Simulation summary

With HSE06 hybrid DFT, we obtain for the Ga3Co2Mn (110) surface in P4/mmm (5.9 Å film) (remark: doubtful: it includes the strain energy of another functional's geometry) an E_surf of 0.82 J/m².
With PET-OMat-S (machine-learned potential), we obtain for the lanthanum monogermanide (100) surface in Cmcm (6.8 Å film) an E_surf of 1.00 J/m².
With HSE06 hybrid DFT, we obtain for the SnZr2 (001) surface in Pnma (13.7 Å film) (remark: doubtful: it includes the strain energy of another functional's geometry) an E_surf of 1.83 J/m².
Calculations on the NiCaSi3 (100) surface in I4mm (8.1 Å film) with PET-OMat-S (machine-learned potential) yield an E_surf of 0.93 J/m².
Calculations on the Sn2Ag4Se5 (10-11) surface in R-3m (3.6 Å film) with r²SCAN+D3(BJ)-ATM yield an E_surf of 0.38 J/m².
Calculations on the B20 chromium monogermanide (001) surface in P2_13 (7.1 Å film) with SevenNet-0 (machine-learned potential) yield an E_surf of 1.14 J/m².
Calculations on the NiScP (010) surface in Pnma (3.7 Å film) with AM05 (remark: doubtful: it includes the strain energy of another functional's geometry) yield an E_surf of 2.16 J/m².
With HSE06 hybrid DFT, we obtain for the In4La5Sr (110) surface in P4/mmm (5.5 Å film) (remark: doubtful: it includes the strain energy of another functional's geometry) an E_surf of 0.70 J/m².
With SCAN+rVV10, we obtain for the TlK2Br3 (010) surface in Immm (9.8 Å film) (remark: doubtful: it includes the strain energy of another functional's geometry) an E_surf of 0.17 J/m².
With r2SCAN meta-GGA, we obtain for the BiCuBaTe3 (010) surface in P2_1/m (4.4 Å film) an E_surf of 0.31 J/m².
With r2SCAN meta-GGA, we obtain for the (001) surface of Rh2AsSb in P21/c (5.8 Å film) an E_surf of 1.51 J/m².
Calculations on the Al4La3Ge2 (010) surface in C2/m (6.5 Å film) with r2SCAN meta-GGA (remark: doubtful: it includes the strain energy of another functional's geometry) yield an E_surf of 1.18 J/m².
Calculations on the ZnLaPS (11-20) surface in R-3m (6.5 Å film) with HSE06 hybrid DFT yield an E_surf of 0.55 J/m².
With DFT (PBEsol), we obtain for the (100) surface of Ag4In5 in C2/m (5.0 Å film) an E_surf of 0.73 J/m².
With PET-OMat-S (machine-learned potential), we obtain for the lithium orthoniobate (100) surface in I4/mmm (10.2 Å film) an E_surf of 0.47 J/m².
Calculations on the Bi2PdCs2 (010) surface in Cmcm (7.6 Å film) with r²SCAN+D3(BJ) yield an E_surf of 0.23 J/m².
Calculations on the Al2GaBP4 (11-20) surface in P3m1 (5.5 Å film) with r2SCAN meta-GGA yield an E_surf of 0.80 J/m².
Calculations on the RhTaP (001) surface in Pnma (7.1 Å film) with PET-MAD-S 1.6 (machine-learned potential) yield an E_surf of 2.26 J/m².
Calculations on the Ir2Mg2Sr (100) surface in I4/mmm (6.5 Å film) with r2SCAN meta-GGA yield an E_surf of 1.36 J/m².
Calculations on the titanium aluminide (001) surface in I4_1/amd (8.7 Å film) with DFT (PBEsol) yield an E_surf of 1.82 J/m².
With DFT-LDA, we obtain for the GaMg4Ba5 (101) surface in P4/mmm (8.1 Å film) (remark: doubtful: it includes the strain energy of another functional's geometry) an E_surf of 0.54 J/m².
With PET-MAD-S 1.6 (machine-learned potential), we obtain for the (10-10) surface of Sc2BiSe in R-3m (4.6 Å film) an E_surf of 0.78 J/m².
With GAM, we obtain for the Zn5Ag2Ni (100) surface in I4/mmm (10.0 Å film) (remark: doubtful: it includes the strain energy of another functional's geometry) an E_surf of 1.07 J/m².
Calculations on the Ag7Au2 (10-10) surface in P-62m (20.6 Å film) with EAM (force field) yield an E_surf of 1.01 J/m².
Calculations on the (100) surface of BaMgBiH in P4/nmm (9.4 Å film) with r2SCAN meta-GGA yield an E_surf of 0.62 J/m².
With AM05, we obtain for the CaSrGe (10-10) surface in P-62m (20.8 Å film) (remark: doubtful: it includes the strain energy of another functional's geometry) an E_surf of 0.83 J/m².
Calculations on the Pt3Co (110) surface in P4/mmm (7.7 Å film) with DFT-LDA (remark: doubtful: it includes the strain energy of another functional's geometry) yield an E_surf of 2.81 J/m².
With vdW-DF3-opt1, we obtain for the PdLa2Ge2 (010) surface in C2/m (4.4 Å film) (remark: doubtful: it includes the strain energy of another functional's geometry) an E_surf of 1.25 J/m².
With HSE06 hybrid DFT, we obtain for the RbSb (010) surface in P2_1/c (10.7 Å film) (remark: doubtful: it includes the strain energy of another functional's geometry) an E_surf of 0.33 J/m².
With PBEsol+D3(BJ), we obtain for the (110) surface of Cu2HgSiS2Se2 in Fmm2 (11.1 Å film) (remark: doubtful: it includes the strain energy of another functional's geometry) an E_surf of 0.93 J/m².
Calculations on the InSr3O (10-10) surface in P6_3/mmc (12.6 Å film) with r2SCAN meta-GGA yield an E_surf of 0.64 J/m².
With SevenNet-l3i5 (machine-learned potential), we obtain for the GaLa6Sb2 (10-10) surface in P-62m (22.1 Å film) an E_surf of 0.43 J/m².